Simulation summary

## Y3Sc2GaN6 (P3m1), neutral antisite Sc on the Y sublattice (site 3 of 3), 36-site supercell, all Δμ = 0 relative to the elemental phases
r²SCAN results
remark: doubtful: it includes the strain energy of another functional's geometry
energy of formation: -0.53 eV

## WP (tungsten phosphide) (I4_1md), neutral vacancy on the W sublattice, W-rich limit, 36-atom supercell
optB88-vdW results
remark: doubtful: it includes the strain energy of another functional's geometry
energy of formation: -0.26 eV

## Sn3GeSi2 (P3m1), neutral interstitial O atom, 24-site supercell, all Δμ = 0 relative to the elemental phases
GGA-PBEsol results
energy of formation: -2.28 eV

## ordered Ge0.875Si0.125 (Pmm2), neutral vacancy on the Si sublattice, +3% biaxial strain in the (100) plane (cubic {110}), 32-atom supercell, Si-rich conditions
PET-OMAD-S (machine-learned potential) results
energy of formation: 2.46 eV

## AgInPt3O8 (R3m), neutral vacancy on the O sublattice (site 2 of 4), 26-site supercell, all Δμ = 0 relative to the elemental phases
GGA-PBEsol results
energy of formation: 2.63 eV

## ordered AlP0.5Sb0.5 (P3m1), neutral Al self-interstitial, 36-site supercell, all Δμ = 0 relative to the elemental phases
rev-vdW-DF2 results
remark: doubtful: it includes the strain energy of another functional's geometry
energy of formation: 2.35 eV

## Ti3Co3GeSi2 (P31m), neutral vacancy on the Si sublattice, 27-site supercell, all Δμ = 0 relative to the elemental phases
MACE-MPA-0 (machine-learned potential) results
energy of formation: 3.60 eV

## MgZnGe2O6 (R3), neutral Zn-on-Ge antisite (site 2 of 2), 40-atom cell, from the pure elements
GGA-PBEsol results
energy of formation: 4.49 eV

## Nb2Si3C5 (Cm), neutral vacancy on the Si sublattice (site 1 of 2), 30-site supercell, all Δμ = 0 relative to the elemental phases
PET-OMat-S (machine-learned potential) results
energy of formation: 3.23 eV

## ordered Ge0.75Si0.25 (P3m1), neutral vacancy on the Ge sublattice (site 5 of 6), Ge-rich limit, 32-atom supercell
GGA-PBE results
remark: doubtful
energy of formation: 2.21 eV

## ordered Sn0.5Ge0.5O2 (Cmmm), neutral vacancy on the O sublattice (next to 1 Ge and 2 Sn), 24-site supercell, all Δμ = 0 relative to the elemental phases
GGA-PBEsol results
energy of formation: 3.85 eV

## MoSiC2 (P3m1), neutral vacancy on the Si sublattice (site 2 of 2), 32-site supercell, all Δμ = 0 relative to the elemental phases
GGA-PBE results
remark: doubtful: it includes the strain energy of another functional's geometry
energy of formation: 6.20 eV

## LiLaIn6 (P4/mmm), neutral vacancy on the In sublattice (next to 8 In and 4 La), 32-site supercell, all Δμ = 0 relative to the elemental phases
r²SCAN results
energy of formation: 0.72 eV

## PtCuAl4 (I422), neutral Al vacancy, 24-atom cell, from the pure elements
GGA-PBEsol results
energy of formation: 1.61 eV

## Bi3As5 (R3m), neutral H interstitial, 32-atom cell, Bi-rich
TPSS results
remark: doubtful: it includes the strain energy of another functional's geometry
energy of formation: 0.95 eV

## Zr4CrN5 (Immm), neutral vacancy on the Zr sublattice (site 2 of 2), 30-site supercell, all Δμ = 0 relative to the elemental phases
DFT-LDA results
remark: doubtful: it includes the strain energy of another functional's geometry
energy of formation: 4.61 eV

## TiSn3S7Te (R3m), neutral Sn vacancy, 24-atom cell, from the pure elements
GGA-PBEsol results
remark: doubtful: it includes the strain energy of another functional's geometry
energy of formation: 2.07 eV

## PtSeTe (P3m1), neutral vacancy on the Te sublattice, 27-site supercell, all Δμ = 0 relative to the elemental phases
GGA-PBE results
energy of formation: 1.82 eV

## ordered AlP0.5As0.5 (P3m1), neutral As self-interstitial, 36-site supercell, all Δμ = 0 relative to the elemental phases
PBE+rVV10L results
remark: doubtful: it includes the strain energy of another functional's geometry
energy of formation: 3.12 eV

## Janus SnSSe, neutral interstitial F atom, 27-site supercell, all Δμ = 0 relative to the elemental phases
SevenNet-l3i5+D3(BJ) (machine-learned potential) results
energy of formation: -1.85 eV

## rock salt zirconium nitride, neutral vacancy on the Zr sublattice, Zr-rich limit, 32-atom supercell
GGA-PBE results
remark: doubtful: it includes the strain energy of another functional's geometry
energy of formation: 2.81 eV

## MoSSe (P-6m2), neutral vacancy on the S sublattice, 24-site supercell, all Δμ = 0 relative to the elemental phases
PET-OMat-S (machine-learned potential) results
remark: doubtful: it includes the strain energy of another functional's geometry
energy of formation: 2.94 eV

## ordered Sn0.25Ge0.125Si0.625 (Cm), neutral vacancy on the Si sublattice (site 3 of 3), 32-site supercell, all Δμ = 0 relative to the elemental phases
PET-OMat-S (machine-learned potential) results
energy of formation: 1.65 eV

## γ-brass Au5Cd8, neutral vacancy on the Au sublattice (12-fold site), Cd-rich limit, 26-atom supercell
r²SCAN results
remark: doubtful
energy of formation: -0.01 eV

## ZrNbC2 (R-3m), neutral Zr vacancy, 28-atom cell, from the pure elements
DFT-LDA results
remark: doubtful: it includes the strain energy of another functional's geometry
energy of formation: 7.35 eV

## B2NP (P3m1), neutral vacancy on the B sublattice (3-fold site), 36-site supercell, all Δμ = 0 relative to the elemental phases
PET-OMat-S (machine-learned potential) results
energy of formation: 0.72 eV

## Y2Sc3AlN6 (Cm), neutral N vacancy (next to 1 Sc and 4 Y), 36-atom cell, from the pure elements
PET-OMAD-S (machine-learned potential) results
energy of formation: 3.43 eV

## Li2ZrTeO6 (R3), neutral vacancy on the Te sublattice, 40-site supercell, all Δμ = 0 relative to the elemental phases
GGA-PBE results
energy of formation: 13.10 eV

## ordered Ta0.5Nb0.5Co3 (P4/mmm), neutral antisite Nb on the Ta sublattice, 32-site supercell, all Δμ = 0 relative to the elemental phases
GGA-PBE results
energy of formation: 0.24 eV

## BeZn3S3Se (P3m1), neutral antisite Se on the S sublattice (site 2 of 3), 32-site supercell, all Δμ = 0 relative to the elemental phases
MACE-MPA-0 (machine-learned potential) results
energy of formation: 0.32 eV

## PbSnSe2 (R-3m), neutral vacancy on the Se sublattice, 28-site supercell, all Δμ = 0 relative to the elemental phases
GGA-PBEsol results
energy of formation: 2.14 eV

## Sc2CSe (R3m), neutral vacancy on the C sublattice, 28-site supercell, all Δμ = 0 relative to the elemental phases
MACE-MPA-0 (machine-learned potential) results
energy of formation: -0.35 eV